Computed values

HSE06 predicts that a (001)-oriented surface of PbSnSe$_{2}$ (P4/nmm) (film thickness 12.1 Å) has a theoretical lowest direct band-gap energy E$_{dir}$ of 0.881 eV.
HSE06 gives a (001)-oriented surface of BaTeO$_{4}$ (P2$_{1}$/c) (film thickness 13.5 Å) a theoretical lowest direct band-gap energy E$_{dir}$ of 4.288 eV.
HSE06 gives a (11$\bar{2}$0)-oriented surface of SrNiTeO$_{6}$ (P312) (film thickness 7.5 Å) (remark: doubtful: the cells may be in different spin or electronic states, so their differences needn't come from the stated change) a theoretical lowest direct band-gap energy E$_{dir}$ of 2.057 eV.
sX-LDA gives a (010)-oriented surface of Ga$_{2}$Al$_{3}$AsSb$_{4}$ (Cm) (film thickness 6.4 Å) a theoretical lowest direct band-gap energy E$_{dir}$ of 0.669 eV.